At the DFT (r2SCAN) level, TaLaN2Te (P4mm) shows a volume per atom of 21 Å3/atom.
At the hybrid DFT (HSE06) level, In4Sb3P (Cm) shows a volume per atom of 32 Å3/atom.
According to DFT (LDA), rhombohedral NiF3 (R-3c) has a calculated band gap of 0.0 eV.
At the DFT-PBEsol level, Li2CsP (Pmmn) shows a bulk modulus B0 of 22 GPa.
At the TPSS level, CsPOBrCl3 (P1) (remark: doubtful) shows a hole effective mass (harmonic mean over directions) of 5.318 m0.
According to DFT (r2SCAN), Zn5Zr (Cmmm) has a ΔEf of -0.2 eV atom⁻¹.
At the MACE-MPA-0+D3(BJ) (machine-learned potential) level, AgCaSeCl (R-3m) (ε_biax = -1.5% in the (0001) plane) shows a strain energy Es of 2.354 meV per atom and a mean in-plane normal stress in the tension-positive convention of -1.063 GPa.
According to B3LYP, SrBa3Ge2Te8 (Pm) has a calculated band gap of 1.6 eV.
At the DFT (r2SCAN) level, LaScO3 (Imma) (remark: without LO-TO splitting) shows a maximum zone-center phonon frequency (no LO-TO splitting) of 694 cm⁻¹.
According to BEEF-vdW, GaMoB4 (Immm) has a calculated band gap of 0.0 eV.
At the ωB97X level, Al2Mg2Te4Se (P-3m1) (ε = +1% along [1-100], all other strain components zero) shows a calculated band gap of 5.8 eV.
According to DFT (r2SCAN), MgZnO2 (P63mc) (at 9 GPa) has a (V − V0)/V0 of -5.528 %.
At the DFT (r2SCAN) level, Ga2InBN4 (R3m) shows a crystal density of 6.046 g/cm3, a mean distance to the closest neighbouring atom of 1.820 angstrom, a cell parameter a of 3.136 angstrom, a unit cell dimension c of 31.06 angstrom and a mean distance between the N site and its first-shell neighbors of 1.932 angstrom.
At the PET-OMAD-S (machine-learned potential) level, GaZnPS (R3m) shows an average κL at room temperature of 35.58 W/mK, a basal-plane (⊥ c) lattice thermal conductivity at room temperature of 33.76 W/mK, a phonon thermal conductivity along the c-axis at room temperature of 39.20 W/mK and a direction-averaged lattice contribution to the thermal conductivity at room temperature with every element isotopically pure of 37.36 W/mK.
At the DFT (r2SCAN) level, Al2Ga2NAs3 (Cm) shows a mean Al-site bond distance (CN = 4) of 2.342 angstrom.
At the optB88-vdW level, TaMo (Imma) shows a density of electronic states g(E) within roughly 0.2 eV on either side of the Fermi level of 0.583 states/eV per atom and an average Fermi velocity of 6.297 10⁵ m/s.